Simulation summary

crystal; system; method; remark; result
SiO2/Si(001) stack (structure 3); model's only Si atom bonded to three O and one H in the amorphous SiO2 in a stack; PBEsol on HSE06 geometries; "atoms' shifts narrowly missed their lab check; one small model of the interface; the frozen core made Si's shifts 12% too large in test molecules; includes this model's interface dipole"; initial-state Si 2p binding-energy shift (relative to the mean line inside the Si) 1.11 eV
nitrided SiO2 on Si0.75Ge0.25(110) strained to Si; model's only Si atom bonded to three O and one Si in the Si0.75Ge0.25 in a stack; PBEsol on HSE06 geometries; "atoms' shifts narrowly missed their lab check; one small model of the interface; the frozen core made Si's shifts 12% too large in test molecules"; initial-state Si 2p binding-energy shift (relative to the mean line inside the Si0.75Ge0.25) 1.08 eV